First-principles data

CH$_3$C(CH$_3$)NCCH$_2$* → CH$_3$C(CH$_2$)NCCH$_2$* + H* on the Si-terminated CoSi$_2$(111) surface; harmonic transition-state theory on RPBE//rev-vdW-DF2; log10 of the forward rate constant in s⁻¹ (200 °C): 4.3; log10 of the forward rate constant in s⁻¹ (300 °C): 5.6; log10 of the forward rate constant in s⁻¹ (400 °C): 6.6; log10 of the backward rate constant in s⁻¹ (300 °C, per site at unit coverages): 5.5